LDA on r2SCAN+rVV10 geometries predicts that a T-phase (P42/nmc) ZrO₂ (101) film with 6 layers of metal ions and vacuum on both sides (indexed using lattice constants 3.6 × 3.6 × 5.2 Å, uncoated, 1 V_O and 2 Zr-site Gd per lateral cell of 45 Å², dopants confined to the outermost cation plane) (remark: the same calculation in r2SCAN+rVV10 missed its lab check; the doped film is only metastable with the dopants in the middle) has a dopant segregation energy ΔE_seg from the slab centre (negative when favoured) of -0.505 eV per Gd.
PBEsol on r2SCAN+rVV10 geometries predicts that a freestanding HfO₂ membrane with (100) faces and 6 cation layers, derived from the polar oIII polymorph (Pca2_1) (2 Gd_Hf (2nd cation layer) + 1 V_O per 1×2 cell, cell area 51 Å², clean slab, polar axis ∥ [001]) (remark: the same calculation in r2SCAN+rVV10 missed its lab check; the doped film is only metastable with the dopants in the middle) has a dopant segregation energy ΔE_seg from the slab centre (negative when favoured) of -0.201 eV per Gd.
r2SCAN on r2SCAN+rVV10 geometries gives a freestanding Hf₀.₅Zr₀.₅O₂ membrane with (100) faces and 6 cation layers, derived from the polar oIII polymorph (Pca2_1) (polar axis c, Hf and Zr in alternate planes, 1×2 cell, bare, doped with 2 Gd for Hf and 1 O vacancy per 51 Å² cell, dopants in the second cation layer at the face with the lower vacuum level before doping) (remark: the same calculation in r2SCAN+rVV10 missed its lab check; the doped film is only metastable; the doped film is only metastable with the dopants in the middle) a dopant segregation energy ΔE_seg from the slab centre (negative when favoured) of -0.049 eV per Gd.